DFT results

Within r2SCAN, Si₅CGe₄ (R3m) (-1% uniaxial strain along [0001]) is found to have an average lateral strain of 0.178 %.
RbNaTeBr₆ (P312) was studied in PET-MAD-S 1.6 (machine-learned potential), where its volume per atom equals 39.3 Å³/atom.